{"formula": "TlInSe2", "sg": "P63/mmc", "case": "temperature: 600, carriers: electrons, doping: 19", "xc": "strained cells' stresses (r2SCAN+rVV10)", "longitudinal modulus used as AMSET input [GPa]": 78}
{"formula": "rubidium copper hydride (RbCuH2)", "sg": "Immm, no. 71", "case": "temperature: 600, bands: hse06, doping: 21", "xc": "r2SCAN's bands fitted to HSE06's (with spin-orbit coupling)", "band gap E_g used in the calculation (HSE06 including spin–orbit interaction, overlap counted as negative) [eV]": 2.37}
{"formula": "cubic perovskite RbNbO3", "xc": "hybrid DFT (HSE06)", "calculated energy band gap [eV]": 2.76}
{"formula": "Ta3Cr2NiSi3", "sg": "Amm2", "xc": "DFT-PBE", "ρ_calc [g cm⁻³]": 10.48, "signed distance to the hull of all other phases (positive above) [meV/atom]": 25, "cohesive energy per atom [eV per atom]": 6.21, "N(E_F) [per eV per atom]": 0.58}
{"formula": "intermetallic NaMgPd2", "sg": "P4/mmm, no. 123", "xc": "phonons alone in PBEsol, at 300 K", "electron mean free path at 300 K [nm]": 48.6}
{"formula": "CsSnICl2", "sg": "P4/mbm, no. 127", "xc": "r2SCAN+rVV10", "ΔE_f [eV per atom]": -1.47}
{"formula": "NaZn2ScS4", "sg": "Pmn21", "xc": "hybrid DFT (HSE06)", "calculated energy band gap [eV]": 3.69}
{"formula": "Pb3Te2Se", "sg": "P-3m1", "xc": "r2SCAN+rVV10", "mean atomic volume [A^3/atom]": 32.3}
{"formula": "MgMo3SeS3", "sg": "P1, no. 1", "xc": "DFT (r2SCAN)", "mean atomic volume [A^3/atom]": 18.5}
{"formula": "intermetallic Ti2TcRu", "sg": "P4/mmm, no. 123", "xc": "phonons alone in r2SCAN, at 300 K", "electron mean free path λ at 300 K (r2SCAN) [nm]": 9.6}
{"formula": "wurtzite CdSe", "sg": "P63mc", "xc": "r2SCAN, of the electrons alone, at long wavelengths", "birefringence": 0.017, "RI": 2.522, "observed": "size of the birefringence = 0.0195 (single crystal, at 2600 nm), refractive index = 2.56 (low-intensity index)"}
{"formula": "Li2SiCl6", "sg": "Fm-3m, no. 225", "xc": "DFT (r2SCAN)", "ρ_calc [g cm⁻³]": 2.09, "signed distance to the hull of all other phases (positive above) [meV/atom]": 317, "cohesive energy per atom [eV per atom]": 3.14}